monoclinic vanadium nickel silicide VNi2Si in No. 11, pressure: 5 GPa by r²SCAN → reflectance R at λ = 589 nm 57.76 %, n at 589 nm 3.602, extinction coefficient k at 589 nm 3.596, n at 193 nm 1.792, extinction coefficient k at 193 nm 1.987
hexagonal manganese chromium phosphide MnCrP2 in No. 194 by PBEsol+DMFT → computed bandgap 0.0 eV
CdCuZn2Se4 in I-42m by GGA-PBEsol → density of states within about 0.2 eV of the Fermi energy 0.557 states/eV per atom
Ag6Pd2Sn3Sb in Pmm2 by r²SCAN → density of states within about 0.4 eV of the Fermi energy 0.426 states/eV per atom
CsCl-type lead(II) selenide, pressure: 4 GPa by HSE → computed bandgap 0.0 eV; vs experimental value: PbSe (phase not stated) at ambient pressure: band gap = 0.26 eV (300 K, thermal band gap)
MgMoN2 in P-6m2 by r²SCAN → calculated density 6.156 g cm⁻³, average nearest-neighbor distance 2.111 Å, a 2.909 Å, unit-cell parameter c 21.83 Å
BaGe3Te4 in Pm, +1.5% biaxial strain in the (100) plane by B3LYP → computed bandgap 1.4 eV
hexagonal chromium diarsenide in No. 194 by GGA-PBEsol → Voigt–Reuss–Hill shear modulus 47.19 GPa, isotropic Young's modulus in the Voigt–Reuss–Hill (VRH) scheme 124.0 GPa, elastic constant C11 136.3 GPa, elastic constant C12 86.44 GPa, elastic constant C13 69.25 GPa, elastic constant C33 321.0 GPa
Mg4Sn3 in Immm, at 1.5 GPa by r²SCAN → density of states within about 0.2 eV of the Fermi energy 0.364 states/eV per atom
tetragonal CuSiP2 in No. 122 by r²SCAN → atomic volume 18 Å³/atom
tetragonal CaTiO3 in I4/mcm, +1.5% uniaxial strain along [110], other dimensions held by rigid-ion Morse (force field) → lowest zone-center optical phonon frequency (negative if imaginary) -96.44 cm^-1
orthorhombic intermetallic VCu5 in No. 65 by r²SCAN → ΔHf 0.1 eV/atom
Ag3CuSe2 in R32, -1.5% biaxial strain in the (11-20) plane, other dimensions held by vdW-DF-C09 → density of states within about 0.2 eV of the Fermi energy 0.051 states/eV per atom, strain energy per atom 5.144 meV per atom, average in-plane stress (σxx + σyy)/2 (tensile > 0) -2.753 GPa
Li2TiF6 in P42/mnm by HSE12 → computed minimum direct energy gap 7.347 eV
orthorhombic intermetallic BaMg5Au2 in No. 71 by MACE-MPA-0 (machine-learned potential) → atomic volume 25 Å³/atom
W2Co3PtNi2 in Pmm2 by GGA-PBEsol → ΔHf -0.1 eV/atom
trigonal Mg3Zn3S2Se4 in No. 156 by GGA-PBEsol (remark: without LO-TO splitting) → maximum zone-center phonon frequency (no LO-TO splitting) 380 cm^-1
tetragonal Cs2SnCl4I2 in No. 139 by DD-r2SCANH → E_onset (α = 10 μm⁻¹) 4.591 eV, reflectance R at λ = 589 nm 8.034 %, n at 589 nm 1.791, extinction coefficient k at 589 nm 0.000, n at 193 nm 1.990, extinction coefficient k at 193 nm 0.041
CoRu2Sb in Fm-3m, +1% biaxial strain in the (111) plane by rVV10 → μ_orb of the most magnetic element 0.138 Bohr magnetons, strain energy per atom 3.217 meV per atom, average in-plane stress (σxx + σyy)/2 (tensile > 0) 3.351 GPa
tetragonal intermetallic Y2TaNbPb2 in No. 115 by rev-vdW-DF2 → atomic volume 24 Å³/atom
monoclinic Hf3Se4Te2 in No. 12, pressure: 0.5 GPa by rev-vdW-DF2 → atomic volume 26 Å³/atom
Fr4AgBr3 in Cmmm by PET-MAD-S 1.6+D3(BJ) (machine-learned potential) (remark: doubtful: it relaxed to a cell whose proportions differ from the given one's by over 8%; without LO-TO splitting) → maximum zone-center phonon frequency (no LO-TO splitting) 73 cm^-1
monoclinic LiScTaCoCu2Al3 in No. 6 by PET-OMat-S (machine-learned potential) → atomic volume 15 Å³/atom
orthorhombic barium lead titanium oxide BaPbTi2O6 in No. 38, +0.8% strain applied along the [010] axis by r²SCAN → a 7.855 Å, unit cell dimension b 5.707 Å, unit-cell parameter c 5.731 Å, calculated density 6.932 g cm⁻³, average nearest-neighbor distance 2.031 Å, min. O–1NN distance 1.856 Å
rhombohedral C5N4 in No. 161, pressure: 2 GPa by HLE17 (remark: doubtful) → harmonic mean of the directional hole effective masses 3.648 m₀
tetragonal vanadium tantalum silicide VTa2Si2 in No. 127 by PBEsol+DMFT → max. long-lived d moment (PM state) 0.374 Bohr magnetons, maximum short-time (τ = 0) d-shell moment 1.868 Bohr magnetons, quasiparticle mass enhancement 1.217
Ag2CuAu9 in C2/m, +1.5% biaxial strain in the (100) plane, other dimensions held by EAM (force field) → strain energy per atom 7.563 meV per atom, average in-plane stress (σxx + σyy)/2 (tensile > 0) 4.675 GPa
tetragonal copper indium gallium selenide Cu2InGaSe4 in No. 82 by LDA → bulk modulus K 33 GPa
cubic strontium indium oxide Sr6In2O in No. 225, +1% [111] uniaxial strain, lateral dimensions fixed by LDA → density of states within about 0.2 eV of the Fermi energy 1.236 states/eV per atom
tetragonal yttrium indium aluminum antimonide YIn2AlSb4 in No. 139 by SCAN+rVV10 → density of states within about 0.2 eV of the Fermi energy 0.496 states/eV per atom
tetragonal lead tin magnesium telluride PbSn2Mg2Te5 in No. 107 by GGA-PBEsol → computed minimum direct energy gap 0.541 eV
monoclinic intermetallic FeRu5Sn6 in No. 12 by GGA-PBEsol → bulk modulus K 151 GPa